| Formula | Symmetry | Method | Refractive index perpendicular to the c axis at 589 nm | c-axis refractive index at 589 nm |
|---|---|---|---|---|
| ZrSnCl6 | No. 163 | r2SCAN+rVV10 shifted to the HSE06 gap | 2.20 | 1.97 |